Calculated properties

formula; symmetry; system; theory; result
WGeSi; I4mm, #107; -; PBE; "density of electronic states g(E) within roughly 0.2 eV on either side of the Fermi level 0.158 states/eV per atom; average Fermi velocity 4.955 10⁵ m/s"
Hf3C2N; -; (001) film, about 14 Å thick, with P for the outermost C; PBEsol; density of electronic states g(E) within roughly 0.2 eV on either side of the Fermi level 0.502 states/eV per atom